Computed values

crystal, case, method, remark, result
alpha-quartz SiO2, "(F_O + V_Si) complex, charge 0, spin 1/2, about C1 symmetry, nucleus: Si with 4 O at 1.61 to 1.65 Å, 1.65 Å from the atom with the most spin", PBEsol on HSE06 geometries, -, net spin on the atom (in its Voronoi cell) -0.003 electrons
amorphous Al2O3 with 7.2 OH per nm², "reaction O-[C3H9Si]* + Mo(NtBu)2(NMe2)2 → O-Mo(NtBu)2(NMe2)* + [C3H9Si]NMe2 (Mo(NtBu)2(NMe2)2 = bis(tert-butylimido)bis(dimethylamido)molybdenum) at a full inhibitor layer of (dimethylamino)trimethylsilane (bound by SiMe3(NMe2) + H* → SiC3H9* + C2H7N; 2.7 per nm²), 1.11 nm² cell, gas at 10 Pa", transition-state theory on r2SCAN+rVV10, not checked against measurements; crowded by its periodic images; one patch of a glass that a learned potential made; the slab has a lower form; with estimated vibrations, "log10 of the net rate per site in s⁻¹, ignoring competing reactions (150 °C) -22.5; log10 of the net rate per site in s⁻¹, ignoring competing reactions (250 °C) -19.3; log10 of the net rate per site in s⁻¹, ignoring competing reactions (350 °C) -17.1"
Al(CH3CH(CH2)CH3)2(ad) → Al(CH3CH(CH2)CH3)(ad) + CH3CH(CH2)CH3(ad) on RhAl(110) (Al/Rh-terminated), -, r2SCAN+rVV10//rev-vdW-DF2, this method puts whole depositions too far uphill, reaction energy (each species adsorbed separately) 0.01 eV
(2×1)-reconstructed Si(100) surface with each dimer atom capped by a single H, "band of the Si-B stretch of B bonded to two Cl and Si (mixed with the symmetric B-Cl stretch of Cl bonded to B; one mode per cell) at the reacting site after the step Si-H* + BCl3 → Si-BCl2* + HCl, in-plane cell area of 1.2 nm²", rev-vdW-DF2, the product may have lower forms, harmonic wavenumber 840 cm-1
BN(C(CH3)(NCH3))(CH3) adsorbed on Ni(111), -, rev-vdW-DF2, -, shortest bond from adsorbate B to surface Ni 1.92 Å; shortest bond from adsorbate N to surface Ni 1.96 Å; B-N bond length within the adsorbate 1.45 Å; longest N-C bond length within the adsorbate 1.47 Å; C-C bond length within the adsorbate 1.50 Å
NO⁺ + Co(CO)(OH2) + 2e⁻ fragmentation channel of gas-phase Co(CO)(NO)(OH2) under electron impact, -, B2GP-PLYP-D3(BJ)//ωB97X-D3(BJ), not checked against measurements; spin-contaminated; an electronic state is unsure, thermochemical threshold energy at 0 K 11.05 eV
an isolated pair of neutral Mg and K atoms, "lowest electronic state found, spin-unrestricted", scalar-relativistic MP2, unlike r2SCAN's, net number of unpaired spins (0.6 Å apart) 1
the aqueous equilibrium [BF(OH)3]⁻ ⇌ [BOF(OH)2]²⁻ + H⁺, -, ωB97M-V/SMD//B3LYP-D4 with 12 explicit outer waters plus a DLPNO-CCSD(T) correction found without them, the same calculation in ωB97M-V/SMD missed its lab check; the method's mean absolute error on like measurements is 1.9 log units, pKa at 25 °C 18.7
the reaction (CH3)3CN* → CH3C(CH2)(CH3)N* + H* on Si-terminated TaSi2(10-12), -, optB88-vdW//rev-vdW-DF2, the same calculation in rev-vdW-DF2 missed its lab check; the surface itself rearranges, activation barrier from the adsorbed reactant 1.68 eV
a 5-layer stack of MoS2 in AbA CaC AbA BaB AcA stacking, "sites lettered from the bottom, anions in capitals", LDA, not checked against measurements, valence band maximum relative to the vacuum above -5.520 eV; conduction band minimum relative to the vacuum above -4.714 eV
"bare NiSi(010), in the setting Pnma, whose b is the shortest axis", "surface Si atom (bonded to 4 Ni and Si, and to C of the adsorbate; 0.2 Å above the adsorbate-free surface's top heavy atom) beside reacted AlEt3 (split into C4H10Al (on Ni) and C2H5 (on Si)), coverage 0.89 per nm²", PBEsol ΔSCF on r2SCAN+rVV10 geometries, "its lab check passed, but had no case like this; the thin slab distorts; the surface is metastable, as it has a lower form; other products may be lower", "core-level Si 2p3/2 binding energy (from the Fermi level, calibrated to one measured line) 99.65 eV; core-level Si 2p3/2 binding-energy shift (relative to the substrate's own line) -0.11 eV"
"one Au atom on free-standing monolayer 1H-MoS2 with one S vacancy in the top face, under 4% biaxial tensile strain", "adsorbed from above, 80-atom sheet supercell", r2SCAN+rVV10, -, highest filled level relative to the vacuum (on the atom's side) -5.36 eV; lowest empty level relative to the vacuum (on the atom's side) -5.09 eV
antipolar orthorhombic (Pbca) HfO2 with Ta on 3.12% of the cation sites and N on 1.56% of the anion sites, "stress-free, one quasi-random Hf31TaO63N cell", r2SCAN+rVV10, -, mean Bader charge of Ta 2.96 e; mean Bader charge of Hf 2.73 e; mean Bader charge of N -1.66 e; mean Bader charge of O -1.36 e
the reaction Al(CH3CH(CH2)CH3)(Cp)* → Al(Cp)* + CH3CH(CH2)CH3* on Al-terminated θ-CuAl2(001), -, harmonic transition-state theory on RPBE//rev-vdW-DF2, a bond is so stretched that an adsorbate may be little more than its pieces; the path may not begin at the reactant's pose, log10 of the forward rate constant in s⁻¹ (200 °C) 10.4; log10 of the forward rate constant in s⁻¹ (300 °C) 11.0; log10 of the forward rate constant in s⁻¹ (400 °C) 11.5
gaseous MoHF4, name: tetrafluorohydridomolybdenum, ωB97M-V//ωB97X-D3(BJ), spin-contaminated; lacks the spin-orbit correction, change in the cation's energy on relaxing from the neutral's geometry (the cation is rearranged) -1.21 eV
gaseous AlH3(C2H4), name: (ethylene)trihydridoaluminium, ωB97M-V without VV10//ωB97X-D3(BJ), -, dipole moment 2.83 D
low-density amorphous structure of InGaZnO4 at 4.75 grams per cubic centimetre, "O atom (bonded to 1 In and 2 Zn; 2.96 Å from the defect) at an O vacancy holding one H (charge +1; as H on metal; the missing O was bonded to 2 Ga and 1 Zn; nearest metals Ga at 1.7 Å, Ga at 1.9 Å, Zn at 2.3 Å, Ga at 3.6 Å and In at 3.8 Å)", r2SCAN, "not checked against measurements; a learned potential made the glass; without the cell's charged background, about 0.2 eV higher per unit of positive charge; with the core hole its sign may differ", initial-state O 1s binding-energy shift (relative to its element's mean in the defect-free film) -0.19 eV; initial-state O 1s binding-energy shift (relative to the same atom without the defect) 0.09 eV
clean Ru(0001), "reaction Hf(NMe2)4 → Hf(NMe2)3* + NMe2* (Hf(NMe2)4 = tetrakis(dimethylamido)hafnium) at a full inhibitor layer of iodoethane (bound by EtI → C2H4* + I* + ½ H2; 2.5 per nm²), less one molecule per cell,, A = 1.57 nm² per cell", r2SCAN+rVV10, "the inhibitors move aside, over an unknown barrier", reacting Hf-N distance at the transition state 3.05 Å; reacting Hf-Ru distance at the transition state 2.98 Å; reacting N-Ru distance at the transition state 2.08 Å
amorphous indium gallium oxide with an atomic In:Ga ratio of 3:1, "Ga atom (neighbours O at 1.81, 1.82, 1.85 and 1.91 Å; nearest metal In at 3.05 Å; 3.91 Å from the defect) at interstitial H (charge +1; as a hydroxyl; nearest metals In at 2.8 Å, Ga at 2.9 Å, In at 2.9 Å, In at 3.1 Å and In at 3.1 Å)", HSE06 ΔSCF on r2SCAN geometries, "not checked against measurements; a learned potential made the glass; includes a lasting rearrangement of the glass; without the cell's charged background, about 0.2 eV higher per unit of positive charge", core-level Ga 2p binding-energy shift (relative to its element's mean in the defect-free film) 0.19 eV
the reaction Ir(acac)(CO)2(g) → Ir(s) + C2H4(g) + 1/2 C2H2(g) + 4 CO(g) + H2(g), acac: acetylacetonate, ωB97M(2) with measured sublimation enthalpies, the same calculation in ωB97M-V missed its lab check, reaction enthalpy at 298 K 4.75 eV
elementary step CH3NCH2O* + O* → CH3NCHO* + OH* on Cu(111), -, harmonic transition-state theory on RPBE//rev-vdW-DF2, -, "log10 of the forward rate constant in s⁻¹ (200 °C, per site at unit coverages) 7.3; log10 of the forward rate constant in s⁻¹ (300 °C, per site at unit coverages) 8.4; log10 of the forward rate constant in s⁻¹ (400 °C, per site at unit coverages) 9.2; log10 of the backward rate constant in s⁻¹ (300 °C, per site at unit coverages) -6.8"
the gas-phase dissociation SiH(NH2) → Si(NH2) + H, -, CCSD(T)//ωB97X-D3(BJ), not checked against measurements, bond dissociation energy at 0 K 3.20 eV
gaseous AlMe(OSiMe3), name: methyl(trimethylsiloxo)aluminium, ωB97M-V//ωB97X-D3(BJ), -, Al 3s share of the orbital emptied by vertical ionization 37 %; Al 3p share of the orbital emptied by vertical ionization 29 %; C 2p share of the orbital emptied by vertical ionization 13 %; O 2p share of the orbital emptied by vertical ionization 7 %; share of the orbital emptied by vertical ionization that lies outside the free atoms' occupied shells 7 %; root-mean-square radius of the orbital emptied by vertical ionization 1.9 Å
gaseous ZrClBr2, name: dibromochlorozirconium, binary-encounter-Bethe (BEB) theory on Hartree-Fock orbitals with an ωB97M-V threshold, not checked against measurements; Hartree-Fock's electronic state may differ from DFT's, "electron-impact ionization rate coefficient (Maxwellian electrons, kT = 2 eV) 4.7e-16 m³/s; electron-impact ionization rate coefficient (Maxwellian electrons, kT = 3 eV) 3.7e-15 m³/s; electron-impact ionization rate coefficient (Maxwellian electrons, kT = 5 eV) 2.3e-14 m³/s; electron-impact ionization rate coefficient (Maxwellian electrons, kT = 10 eV) 1.1e-13 m³/s"
intermediate species formed as NbCl5 and N2H4 undergo gas-phase protonolysis to Nb(NH2NH)Cl4 and HCl, "multiplicity = 1, with the newly formed Nb-N bond, the pre-existing H-N bond and no other reacting bond", ωB97X-D3(BJ), -, Nb-Cl distance (bond that the reaction breaks) 4.29 Å; Nb-Cl Mayer bond order (bond that the reaction breaks) 0.04; H-N distance (bond that the reaction breaks) 1.07 Å; H-N Mayer bond order (bond that the reaction breaks) 0.78; Nb-N distance (bond that the reaction forms) 2.16 Å; Nb-N Mayer bond order (bond that the reaction forms) 1.23
gas-phase reaction Al(CH3)3 + Si(OCH3)(OSiH3)3 → Al(CH3O)(CH3)2 + Si(CH3)(OSiH3)3, second reactant: a molecular model of a methoxy group; surface modeled: silica, ωB97X-D3(BJ), -, Al-O distance (new bond in the first product) 1.70 Å; Al-O Mayer bond order (new bond in the first product) 1.14; Hirshfeld charge on the Al in the first product 0.62 e; Si-C distance (new bond in the second product) 1.84 Å; Si-C Mayer bond order (new bond in the second product) 1.22; Hirshfeld charge on the Si at the reaction site in the second product 0.57 e
interfacial B in the Cu(111)/Si3N4(0001) coincidence interface (beta polymorph of Si3N4), "areal solute density 1/0.50 nm⁻², commensurate 9:1 surface cells, θ = 0°, ε(Si3N4) = -0.3%, -0.3%", r2SCAN, "this method missed its lab check; an idealized interface, with no sites tried inside the Si3N4; the fracture surfaces are metastable; may not be fully relaxed; the conductor would break within itself first", Rice-Wang change in the work of separation per solute atom (negative if embrittling) (solute on the Cu fracture surface) 0.02 eV; change in the work of separation per area (solute on the Cu fracture surface) 0.01 J/m²
amorphous phase of In-Ga-Zn-O with 2:3:1 cation stoichiometry, "O atom (bonded to 1 In, 2 Ga and 1 Zn; to 2 Ga and 1 Zn without the defect; 3.12 Å from the defect) at an O vacancy (charge +2; the missing O was bonded to 2 Ga and 1 Zn; nearest metals Zn at 1.6 Å, Ga at 2.4 Å, Ga at 2.7 Å, Zn at 3.5 Å and Ga at 3.5 Å)", r2SCAN, "not checked against measurements; a learned potential made the glass; without the cell's charged background, about 0.2 eV higher per unit of positive charge; with the core hole its sign may differ", initial-state O 1s binding-energy shift (relative to its element's mean in the defect-free film) -0.21 eV; initial-state O 1s binding-energy shift (relative to the same atom without the defect) -0.23 eV
gas-phase formation of Ir(SiH3)Cl2 and SiH3Cl from IrCl3 and Si2H6 by silylation, -, ωB97X-D3(BJ), -, "activation entropy at 298 K and 1 bar (from separated reactants, triplet path) -172.7 J/(mol K); zero-point contribution to the activation enthalpy (from separated reactants, triplet path) 5.2 kJ/mol"
the reaction CNH* → NH* + C* on W(110), -, harmonic transition-state theory on RPBE//rev-vdW-DF2, -, "log10 of the forward rate constant in s⁻¹ (200 °C) 3.5; log10 of the forward rate constant in s⁻¹ (300 °C) 5.2; log10 of the forward rate constant in s⁻¹ (400 °C) 6.4; log10 of the backward rate constant in s⁻¹ (300 °C, per site at unit coverages) -4.9"
dissociative electron capture by gaseous GaH3(OH2) to form the GaH3⁻ anion and neutral H2O, -, B2GP-PLYP-D3(BJ)//ωB97X-D3(BJ), not checked against measurements, thermochemical threshold energy at 0 K 0.24 eV
an adlayer of Cp on Sc/Si-terminated ScSi(010) (axes c < a < b), 1.6 nm² cell, rev-vdW-DF2, "not checked against measurements; at best metastable in rev-vdW-DF2; a forced packing, past saturation; lies above a mixture of thinner and denser layers in rev-vdW-DF2", "mean formation energy per adsorbate (6.3 per nm², against CH4(g) and H2(g)) 5.96 eV"